DD-PBE0 on r2SCAN geometries predicts that Cu interstitial in a-GeSe2 (mean over cells' lowest sites) (remark: not checked against measurements; a learned potential made the glass; the guest binds to a flaw of the glass in some cells; a charge between them is left out, as it didn't stay on the guest) has an E(1+/1−) - E_VBM of 1.00 eV.
r2SCAN predicts that W on Hf's site in HfZrO4 (Pc) (an ordered alloy, in its lowest form at each charge) (remark: not checked against measurements) has an E(1+/0) - E_VBM of 2.77 eV, a rate of change with pressure of E_T − E_V for the (+1/0) level of 12 meV/GPa and a shift per unit pressure of the (+1/0) trap depth measured from the conduction band edge, E_C − E_T of 1 meV/GPa.
rev-vdW-DF2 predicts that Sb_Sn point defect in unsupported puckered 2D SnSe (remark: such values missed their lab check) has an E(1+/1−) - E_VBM of 0.77 eV, an E_CBM - E(1+/1−) of 0.24 eV and a vacuum-referenced (+1/-1) charge transition level of -3.76 eV.
DD-RSH-CAM gives an interstitial molybdenum atom (Mo_i) in α-gallium(III) oxide (remark: a lower state may be missing; less sure for a partly filled d or f shell; the host's gap may be too wide; the guest may have taken a host atom's site; this method missed its lab check) an E(5+/4+) - E_VBM of 2.43 eV, an E_CBM - E(5+/4+) of 3.47 eV, an E(4+/3+) - E_VBM of 3.31 eV, an E_CBM - E(4+/3+) of 2.59 eV, an E(3+/2+) - E_VBM of 4.71 eV and an E_CBM - E(3+/2+) of 1.19 eV.
HSE06 gives a chlorine-for-sulfur substitution (Cl_S) in 2H-molybdenum disulphide (remark: this method missed its lab check) an E(1+/0) - E_VBM of 0.83 eV and a donor ionization energy (1+/0) of 0.62 eV.
DD-r2SCAN predicts that an interstitial fluorine atom adjacent to an interstitial hydrogen atom (F_i–H_i) in α-quartz silica (P3_221) (net spin 1 μB at charge +1 and 0 μB at charge 0, in a metastable form at charge +1) has an E(1+/0) - E_VBM of 1.45 eV and a donor ionization energy (1+/0) of 9.13 eV.
rev-vdW-DF2 predicts that substitutional defect Cu_Mo in an unsupported 2H-MoTe2 sheet one monolayer thick (remark: such values missed their lab check) has an acceptor ionization energy (0/1−) of 0.67 eV, an E_CBM - E(0/1−) of 0.44 eV, a vacuum-referenced (0/-1) charge transition level of -4.42 eV, an E(1−/2−) - E_VBM of 1.31 eV, an E_CBM - E(1−/2−) of -0.20 eV and a vacuum-referenced (-1/-2) charge transition level of -3.77 eV.
r2SCAN+rVV10 with HSE06 band edges + a hydrogenic model with r2SCAN's band mass predicts that Si on In's site in zinc-blende InAs (F-43m) (remark: spin-orbit coupling matters here, and is left out; this method missed its lab check) has an E(1+/0) - E_VBM of 0.42 eV and a donor ionization energy (1+/0) of 0.00 eV.